1. orthorhombic CuCrRhSe₄ in Imma, No. 74: r²SCAN net magnetization 0.3 μB per atom [experimental value: CuCrRhSe4 (spinel, Fd-3m): saturation moment per atom = 0.3 μB]
2. B2 ScRu in Pm-3m: r²SCAN net magnetization 0.0 μB per atom
3. YAM (YAM): r²SCAN net magnetization 0.0 μB per atom
4. MnP-type molybdenum monoarsenide: r²SCAN net magnetization 0.0 μB per atom
5. orthorhombic Ba₄Si₃O₁₀ in Cmce, No. 64: r2SCANh net magnetization 0.0 μB per atom
6. orthorhombic magnesium selenite (MgSeO₃) in Pnma, No. 62: r²SCAN net magnetization 0.0 μB per atom
7. HfNb2H4 in I41/a: PBEsol net magnetization 0.0 μB per atom
8. orthorhombic FeAlSi₂ in Cmce, No. 64: r²SCAN net magnetization 0.0 μB per atom
9. monoclinic BaP₃ in C2/m, No. 12: r2SCAN+rVV10 net magnetization 0.0 μB per atom
10. hexagonal Hf₅Ge₃B in P6₃/mcm, No. 193: r²SCAN net magnetization 0.0 μB per atom
11. orthorhombic CrMnB₃ in Cmcm, No. 63: PBEsol net magnetization 0.3 μB per atom
12. rhombohedral YInSe₃ in R3m, No. 160: r2SCAN+rVV10 net magnetization 0.0 μB per atom
13. monoclinic phosphorus (P) in C2/m, No. 12: r2SCAN+rVV10 net magnetization 0.0 μB per atom
14. orthorhombic Y₃MnO₇ in Amm2, No. 38: r²SCAN net magnetization 0.2 μB per atom
15. CsY3Cu2Te6 in C2/m: HSE06 net magnetization 0.0 μB per atom
16. rhombohedral RbInBr₂ in R3̄m, No. 166: r2SCAN+rVV10 net magnetization 0.0 μB per atom